Simulation summary

At the DFT-PBE level, a neutral Ga self-interstitial in tetragonal ScGa$_{2}$AlN$_{4}$ (space group P$\bar{4}$2m, tetragonal) (32 atoms/cell) shows a total spin magnetic moment of the cell of 1 μB and a largest single-site spin moment (m$_{max}$) of 0.111 μB. At the DFT-PBEsol level, a neutral Ti-on-Sr antisite in cubic perovskite strontium titanium oxide (35 atoms/cell) (remark: doubtful: the moment doesn't fit the electron count, so bands are partly filled on this k-mesh) shows a total spin magnetic moment of the cell of 1.778 μB and a largest single-site spin moment (m$_{max}$) of 1.424 μB. According to DFT-PBE, the neutral Al vacancy in trigonal ordered Ga$_{0.5}$Al$_{0.5}$P (space group P3m1, trigonal) (36 atoms/cell) has a total spin magnetic moment of the cell of 1.074 μB and a largest single-site spin moment (m$_{max}$) of 0.158 μB. At the DFT (LDA) level, neutral H in an interstitial position in orthorhombic Sb$_{2}$SSeI$_{2}$ (space group Pmn2$_{1}$, orthorhombic) (24 atoms/cell) (remark: doubtful: the moment doesn't fit the electron count, so bands are partly filled on this k-mesh) shows a total spin magnetic moment of the cell of 0.875 μB and a largest single-site spin moment (m$_{max}$) of 0.556 μB. According to PBE+D3(BJ), Cd substituting for Ga (site 3 of 3) in In4Ga3AlN8 (space group Pm) (1 in 6) (remark: doubtful) has a total spin magnetic moment of the cell of 0.000 μB and a largest single-site spin moment (m$_{max}$) of 0.000 μB. According to r2SCAN+rVV10, In substituting for Mn in a sheet of MnNiCl$_{4}$ (dopant: In, 25%) has a total spin magnetic moment of the cell of 22 μB and a largest single-site spin moment (m$_{max}$) of 4.386 μB. According to AM05, S substituting for F (3-fold site) in SrF2 (space group Pnma) (1 in 16) has a total spin magnetic moment of the cell of 1 μB and a largest single-site spin moment (m$_{max}$) of 0.709 μB. According to DFT (LDA), a neutral Al-on-P antisite in zinc-blende AlP (space group F-43m) (54-atom cell) has a total spin magnetic moment of the cell of 2 μB and a largest single-site spin moment (m$_{max}$) of 0.570 μB. At the PW91 level, Sb substituting for Se in hexagonal WMoSe$_{2}$Te$_{2}$ (space group P$\bar{6}$m2, hexagonal) (dopant: Sb, 25%) (remark: doubtful) shows a total spin magnetic moment of the cell of 0.122 μB and a largest single-site spin moment (m$_{max}$) of 0.068 μB. At the DFT-PBEsol level, a phosphorus-on-oxygen substitution (1-fold site) in Pb2CuTeO6 (space group I4/m, No. 87) (1 out of 30) shows a total spin magnetic moment of the cell of 5.966 μB and a largest single-site spin moment (m$_{max}$) of 0.536 μB. According to DFT (r2SCAN), Ga substituting for Pb in rock-salt PbSe (space group Fm-3m) (1 in 16) (remark: doubtful) has a total spin magnetic moment of the cell of 0.406 μB and a largest single-site spin moment (m$_{max}$) of 0.099 μB. At the DFT (LDA) level, As substituting for S in trigonal ordered AlSe$_{0.75}$S$_{0.25}$ (space group P3m1, trigonal) (dopant: As, 25%) (remark: doubtful) shows a total spin magnetic moment of the cell of 0.997 μB. At the DFT-PBE level, C substituting for N (site 3 of 4) in orthorhombic Sc$_{5}$InN$_{6}$ (space group Cmmm, orthorhombic) (site fraction 1/12) (remark: doubtful) shows a total spin magnetic moment of the cell of 0.115 μB and a largest single-site spin moment (m$_{max}$) of 0.032 μB. At the DFT-PBEsol level, S substituting for Cl in a sheet of zirconium nitride chloride (ZrNCl) (site fraction 1/8) (remark: doubtful: the moment doesn't fit the electron count, so bands are partly filled on this k-mesh) shows a total spin magnetic moment of the cell of 0.778 μB and a largest single-site spin moment (m$_{max}$) of 0.417 μB. At the DFT-PBE level, a neutral Al vacancy (site 2 of 3) in GaAl5P2As4 (space group Cm) (36-atom cell) (remark: doubtful: the moment doesn't fit the electron count, so bands are partly filled on this k-mesh) shows a total spin magnetic moment of the cell of 1.11 μB and a largest single-site spin moment (m$_{max}$) of 0.102 μB. According to DFT-PBE, the neutral Zn vacancy (site 2 of 2) in trigonal ordered Cd$_{0.5}$Zn$_{0.5}$O (space group P3m1, trigonal) (32 atoms/cell) (remark: doubtful: the moment doesn't fit the electron count, so bands are partly filled on this k-mesh) has a total spin magnetic moment of the cell of 1.875 μB and a largest single-site spin moment (m$_{max}$) of 0.288 μB. At the rev-vdW-DF2 level, Br substituting for Se (next to 2 Pt and 1 Se) in triclinic PtPdSe$_{2}$S$_{2}$ (space group P$\bar{1}$, triclinic) (dopant: Br, 12.5%) shows a total spin magnetic moment of the cell of 0.928 μB and a largest single-site spin moment (m$_{max}$) of 0.275 μB. At the DFT-PBE level, the neutral vacancy in germanium (Ge) (32 atoms/cell) (remark: doubtful) shows a total spin magnetic moment of the cell of 0.009 μB. According to DFT (LDA), the neutral Sc vacancy (site 1 of 2) in tetragonal YSc$_{2}$InN$_{4}$ (space group I$\bar{4}$m2, tetragonal) (40-atom simulation cell, -0.75% equibiaxial strain parallel to (001)) (remark: doubtful: the moment doesn't fit the electron count, so bands are partly filled on this k-mesh) has a total spin magnetic moment of the cell of 1.315 μB and a largest single-site spin moment (m$_{max}$) of 0.299 μB. At the DFT-PBEsol level, a neutral Pd vacancy in K2PdCl4 (space group P4/mmm) (28-atom cell) shows a total spin magnetic moment of the cell of 2.002 μB and a largest single-site spin moment (m$_{max}$) of 0.223 μB. According to AM05, the neutral Sn vacancy in tetragonal stannic oxide (SnO$_{2}$) (space group I$\bar{4}$2d, tetragonal) (24 atoms/cell) has a total spin magnetic moment of the cell of 4 μB and a largest single-site spin moment (m$_{max}$) of 1.022 μB. At the r2SCAN+D3(BJ) level, Ge substituting for In (site 3 of 3) in In3AlO6 (space group R3) (16.7% Ge) (remark: doubtful) shows a total spin magnetic moment of the cell of 0.094 μB and a largest single-site spin moment (m$_{max}$) of 0.031 μB. At the PBEsol+D3(BJ) level, the neutral Sn vacancy (site 2 of 3) in trigonal ordered Sn$_{0.5}$Si$_{0.5}$C (space group P3m1, trigonal) (36 atoms/cell) (remark: doubtful: the moment doesn't fit the electron count, so bands are partly filled on this k-mesh) shows a total spin magnetic moment of the cell of 0.946 μB and a largest single-site spin moment (m$_{max}$) of 0.665 μB. At the DFT (r2SCAN) level, Sb substituting for Se (site 1 of 2) in trigonal Ga$_{4}$TeSe$_{2}$S (space group P3m1, trigonal) (site fraction 1/8) (remark: doubtful) shows a total spin magnetic moment of the cell of 0.000 μB and a largest single-site spin moment (m$_{max}$) of 0.000 μB.